DFT results

| Formula | System | Method | Length of the Zr–O bond to the leaving group [Å] | Magnitude of the unstable-mode frequency [1/cm] |
|---|---|---|---|---|
| fourth transition state in the aqueous cleavage of the Zr-O bond of Zr(OH)3-OSi(OH)3 (a cluster model of a silicate of Zr) by H2O2 (keeping its O-O bond) | 3 further explicit waters, etchant at 1 mol/L, a path on which the metal first binds the new group; at this point: Zr-O breaks | B3LYP-D4/C-PCM | 3.049 | 97 |